compound  symmetry  theory  DOS within ~0.4 eV of EF [states/eV per atom]
AuIn₃Sr₂  No. 8  r²SCAN+D3(BJ)-ATM  0.432